Computed values

formula  symmetry  method  result
EuCoTeO6  P-31c  r2SCAN+U  density of states effective mass for electrons 29 m_0; conduction-band effective DOS at 300 K 4e+21 cm^-3; splitting between the lowest CB and the next like-spin CB 2.62 eV; valence-band hole effective mass 11 m_0; mdh* 12 m_0; valence band effective density of states Nv at 300 K 1.1e+21 cm^-3
C24H30N4NiO2  P-1  r2SCAN+rVV10  average partial charge on nitrogen by Bader partitioning -0.86 e; average partial charge on hydrogen by Bader partitioning 0.04 e; average partial charge on nickel by Bader partitioning 1.01 e; average partial charge on carbon by Bader partitioning 0.15 e; average partial charge on oxygen by Bader partitioning -1.17 e